First-principles data

At the GGA-PBEsol level, CaInAlTe4 in P4/nbm, tetragonal shows an effective mass of electrons of 0.18 m_e.
At the HSE level, Ga2Al2N3As in Pmm2 shows a calculated band gap of 0.00 eV.
According to GGA-PBEsol, ScAlCO in P63mc (-0.8% uniaxial strain along [1-100]) has a calculated minimum vertical band gap of 2.301 eV.
At the GGA-PBEsol level, GaAl2PSb2 in Imm2, orthorhombic shows a formation energy of -0.20 eV/atom.
According to vdW-DF3-opt2, ordered GaP0.5Sb0.5 in Pmn2_1, orthorhombic has a calculated band gap of 0.00 eV.
At the r²SCAN level, Be2Zn2TeSe3 in Pm, monoclinic (+2% biaxial strain in the (100) plane, other dimensions held) shows a mean nearest-neighbour distance of 2.366 Å, a minimum distance from Se to its nearest neighbors of 2.274 Å and a distance from selenium to the furthest atom in its first coordination sphere of 2.526 Å.
At the HSE12s level, BaSrNi2O6 in Fm-3m, cubic shows a calculated band gap of 0.00 eV.
At the r²SCAN level, Zr3Sc3Ru2Pd4 in I4/mmm, tetragonal (+0.8% biaxial strain in the (110) plane) shows a (110) out-of-plane strain of -0.652 %.
According to GGA-PBEsol, BaPdSi3 in Fmm2, orthorhombic has a N(E) within ~0.4 eV of EF of 0.339 states/eV per atom.
According to PBEsol+DMFT, WRuIr2 in Amm2 has a largest persistent d-electron local moment in the paramagnet of 0.000 μB, a max. d-shell μ_inst of 1.525 μB and a ratio of the quasiparticle effective mass to the band mass of 1.053.
According to GGA-PBEsol, Ag2TlInI4 in P2/m, monoclinic has a wavenumber of the lowest-lying optical phonon at the Brillouin zone centre (negative if imaginary) of 18.16 cm^-1, an orientationally averaged electronic relative permittivity εr,∞ of 8.506 and a directionally averaged long-wavelength refractive index of 2.917.
At the HSE level, LaPdNiZn in R3m, rhombohedral shows a formation energy of -0.61 eV/atom.
According to r²SCAN, GaB2N2P in I-4m2, tetragonal (-1.5% biaxial strain in the (110) plane, other dimensions held) has a mean nearest-neighbour distance of 1.764 Å, a minimum distance from B to its nearest neighbors of 1.697 Å and a distance from boron to the furthest atom in its first coordination sphere of 1.889 Å.
According to TASK, Al2S2Se in I4_1md, tetragonal has an effective mass of electrons of 0.43 m_e.
At the GGA-PBEsol level, PbTa2O6 in P4/mmm (remark: doubtful: two programs disagree under PBEsol) shows a wavenumber of the lowest-lying optical phonon at the Brillouin zone centre (negative if imaginary) of -44.31 cm^-1.
At the LDA level, Pt3Au in P-6m2, hexagonal shows a N(E) within ~0.2 eV of EF of 1.374 states/eV per atom and a mean magnitude of the group velocity on the Fermi surface of 3.423 10⁵ m/s.
According to HSE, Rb2SeCl4IBr in I4mm, tetragonal (+2.25% shear strain between [100] and [001]) has a calculated minimum vertical band gap of 2.772 eV.
According to GGA-PBEsol, Cs2Ge2TeSeS4 in P1, triclinic has a formation energy of -0.61 eV/atom.
At the r²SCAN level, Ti3C2Ta in P63/mmc shows an atomic volume of 13.0 Å³/atom.
According to GGA-PBEsol, ordered BeSe0.25Te0.75 in P-4m2, tetragonal has a Debye characteristic temperature from elastic data of 352.5 K.
According to vdW-DF-C09, Cs2K2OCl2 in I4/mmm, tetragonal (remark: without LO-TO splitting) has an ω_max(Γ) of 317 cm^-1.
At the PET-OMAD-S (machine-learned potential) level, TaIr5Al4 in P4/mmm shows an elastic constant C44 of 135.6 GPa, a Poisson's ratio (Voigt–Reuss–Hill average) of 0.286, a polycrystalline longitudinal elastic wave velocity vl of 5.153 km/s, an aggregate shear-wave velocity VS of 2.821 km/s and a Debye characteristic temperature from elastic data of 390.4 K.
According to HSE, WO3 in P4/nmm, tetragonal has a formation energy of -2.12 eV/atom. In experiments on WO3 (monoclinic, P21/c), the formation enthalpy is -842.7 kJ/mol (298 K).
According to r²SCAN, CaAuSi3 in I4mm, tetragonal has a formation energy of -0.33 eV/atom.
At the r2SCAN+SOC level, Nb4AlSnC2 in P-6m2 shows a formation energy of -0.56 eV/atom.
According to LDA, KSr2O6I in R-3 has a wavenumber of the lowest-lying optical phonon at the Brillouin zone centre (negative if imaginary) of 100.5 cm^-1.
At the SevenNet-l3i5 (machine-learned potential) level, Pt2Cu3 in R-3m, rhombohedral shows a wavenumber of the lowest-lying optical phonon at the Brillouin zone centre (negative if imaginary) of 47.44 cm^-1.
According to GGA-PBEsol, In2GaPAs2 in I-4m2, tetragonal (remark: without LO-TO splitting) has an ω_max(Γ) of 312 cm^-1.
According to r²SCAN, GaAl2P3 in P3m1 (at 1.5 GPa) (remark: without LO-TO splitting) has an ω_max(Γ) of 461 cm^-1.
At the r²SCAN level, ordered Cd0.25Zn0.75Te in P-4m2, tetragonal (+1.6% biaxial strain in the (001) plane) shows a static relative permittivity of 10.9.
According to r²SCAN, RbCrSe2 in I-4m2, tetragonal has a N(E) within ~0.2 eV of EF of 0.442 states/eV per atom, a mean magnitude of the group velocity on the Fermi surface of 3.311 10⁵ m/s, a spin polarisation of the electronic states near the Fermi level of 100 %, an isotropic shear modulus μ (Hill approximation) of 14.72 GPa, an E_Hill of 38.04 GPa and an elastic constant C11 of 52.99 GPa.
According to r²SCAN, RbGaH4 in F-43m, cubic (-0.5% biaxial strain in the (111) plane) has a strain energy of 0.054 meV atom⁻¹ and a mean biaxial stress (tension positive) of -0.097 GPa.